DFT results

Compound & Symmetry & Case & Method & Result \\
\hline
LiMg$_2$Al$_2$VO$_8$ & #44 & - & r²SCAN+U & heat of formation -2.74 eV atom⁻¹ \\
Hg$_2$SiO$_4$ & #70 & - & HSE06 & calculated smallest direct band-gap energy E$_g$,dir 2.99 eV; calculated band gap with SOC 3.00 eV \\
AgRh$_2$Te$_4$ & #12 & - & r²SCAN+rVV10, with faces that a learned potential relaxed and DFT didn't & formation energy of a 5 nm nanoparticle from MLIP-relaxed slabs (no DFT relaxation) -0.196 eV atom⁻¹ \\
Na$_5$B$_6$C$_2$N$_4$ & #147 & - & r²SCAN+rVV10 & heat of formation -0.68 eV atom⁻¹ \\
MgTi$_6$TaN$_8$ & #225 & - & revTPSS & density ρ 6.49 g/cc; total DOS at the Fermi energy 0.40 per eV per atom \\
AgCuMgSiTe4 & I-4 & - & HSE06 & mean atomic volume 29.6 Å³/atom \\
CsNb5W4Si18N36 & P-6 & - & PBEsol & mean atomic volume 13.5 Å³/atom \\
magnesium chromate & #12 & - & r2SCAN & G 43 GPa; elastic modulus (E) 112 GPa \\
Cu3Ge2Nb2O12 & C2/m & - & r²SCAN+U & compression modulus 232 GPa \\
ScZrCo$_2$Si$_2$ & #189 & - & r2SCAN & compression modulus 143 GPa \\
LaNi$_8$P$_{24}$ & #200 & - & r2SCAN & mean atomic volume 14.7 Å³/atom \\
ScZr$_2$N$_2$(01-15) slab & #166 & - & r2SCAN & work function φ 3.10 eV \\
Ti$_2$TaP$_6$TeO$_{24}$ & #146 & - & r²SCANh & calculated band gap with SOC 2.58 eV; density ρ 3.51 g/cc; energy above the convex hull of competing phases 22 meV/atom \\
Ni$_4$CuGa$_3$ & #229 & - & r2SCAN & magnetic moment per atom 0.00 μB per atom \\
Sc$_2$NiGe$_6$ & #64 & H$_{\mathrm{i}}$ center & BEEF-vdW & E$_{bind}$ (single H interstitial) -0.61 eV; relaxation volume Ω$_{rel}$ of an interstitial hydrogen atom 1.6 Å³; change in total magnetic moment of the cell on adding one H atom 0.00 μB \\
LaZr$_3$N$_5$ & #63 & carriers: electrons & HSE06 with spin-orbit coupling where it matters, over all directions & conduction-band effective mass 0.47 m_e \\